HSE06 on r2SCAN+rVV10 geometries run on unsupported (011) nanosheet comprising 8 cationic layers of orthorhombic Pca21-ZrO₂, polar c axis, 1 O replaced by N on the positive surface and 1 by F on the negative surface per 38 Å² cell (remark: not checked against measurements; the bare film is only metastable) finished: energy change from the bare film (per pair of charges put on the faces, taking up HF and NH3 and giving off H2O, negative if favorable) = 0.036 eV, ionization energy shift with respect to the bare film (referenced to the bulk band edge, average of both faces) = 0.20 eV